Simulation summary

Cr<sub>2</sub>O<sub>5</sub> (dichromium pentoxide) in Pmmn, #59 by r²SCAN+U → density 3.30 g/cm³, energy above competing phases 78 meV/atom
CePO4 in I-42m by r²SCAN+U → density 4.86 g/cm³, energy above competing phases 58 meV/atom [experiment: CePO4 (P21/c): density 5.22 g/cm³ (298 K)]
BaCu<sub>2</sub>S<sub>2</sub> in Pnma, #62 by PBE → net moment 0.0 μB per atom
LiSc2Mg3Pt2 in P-4m2 by r2SCAN → ratio of the density of states at the Fermi level to its mean on the fuller side 1.85, mean density of states on the fuller side 0.45 per eV per atom
Sr<sub>2</sub>MnTaO<sub>6</sub> in C2/m, #12 by r²SCAN+U → energy of formation -3.1 eV per atom
K3La2Ta3O12 in P1 by r2SCAN → volume 15 Å³ per atom
Tl3InF6 in Fm-3m by HSE06 → net moment 0.0 μB per atom
MnTi<sub>2</sub>O<sub>4</sub> in P4<sub>1</sub>, #76 by r²SCAN+U → volume 12 Å³ per atom